LiNb8O10 [I41/amd, #141] | r2SCAN+DMFT at 600 K with no U on the anions | weight of the conductivity under 0.5 eV by DMFT, as a share of the bands': 91 % | daylight transmittance of a 10 nm film by DMFT: 45.7 % | solar absorptance of a metal's flat surface by DMFT: 64 % | absorption coefficient at 633 nm by DMFT: 22.4 per μm | reflectance at 633 nm by DMFT: 31 % | paramagnet's gap in DMFT's optics: 0.0 eV
Sr2Au6Zn3 [R-3c, #167] | DFT (r2SCAN) | formation energy: -0.59 eV per atom
La2MgMnO6(11-23) slab [R-3, #148] | DFT (r2SCAN) | surface energy: 1.57 J/m²
ScInF6 [R-3, #148], temperature: 300 | Boltzmann equation in the hybrid HSE06 (remark: relaxed again into space group Fm-3m, with a volume 12% larger than its try's) | mean width of the phonons, as a share of their frequency, at 300 K by the Boltzmann equation in HSE06: 13.63 %
zincblende aluminium phosphide | r2SCAN+rVV10 | density: 2.35 g/cm³ | cohesive energy: 4.37 eV/atom [measured: density = 2.401 g/cm³ (zincblende), cohesive energy = 193 kcal/mol (four-coordinate structure)]
LiMnVO4 [P4122] | r2SCAN+U | largest atomic moment: 4.12 μB | magnetisation: 0.00 T | lead of parallel spins over the best other order: -14 meV per magnetic atom
FeCo2B [Pnma, #62] | DFT (r2SCAN) | net magnetic moment: 1.39 μB per atom
HfTaC2 [I41/amd] | DFT (r2SCAN) | formation energy: -0.92 eV per atom
BiCu3Se4 [R3m] | hybrid DFT (HSE06) | calculated band gap: 0.00 eV
MgAgAs-type ScAuSn | DFT (r2SCAN) | net magnetic moment: 0.00 μB per atom
VSe5 [P-1, #2] | r2SCAN+rVV10 | volume: 27.4 Å³ per atom
AgHgSbSe2 [P21/m] | G0W0 from r2SCAN | complexity factor of the electrons by G0W0: 6.3 | electron mass by G0W0, in the lightest direction: 0.16 mₑ | electron mass by G0W0, in the heaviest direction: 1.46 mₑ | assured complexity factor of the electrons by G0W0: 2.2 | assured density-of-states mass of the electrons by G0W0: 0.80 mₑ